First-principles data

methylated a-SiO2 slab modeling SiOCH, bearing 2.8 Si-CH3 groups and 1.4 OH groups per nm², reaction O-H* + SiH2I2 → O-SiH2I* + HI, supercell area 1.45 nm², p_gas = 10 Pa | transition-state theory on ωB97M-V//r2SCAN+rVV10 (remark: r2SCAN+rVV10 missed its lab check on sticking probabilities; one patch of a glass that a learned potential made; the slab may have a lower form) | Arrhenius activation energy of the reaction from the adsorbed state (250 °C) 0.91 eV | log10 of the rate constant of the reaction from the adsorbed state in s⁻¹ (250 °C) 2.4 | log10 of the reverse rate constant in s⁻¹ (250 °C) -0.3 | log10 of the reaction probability per collision (250 °C) -9.3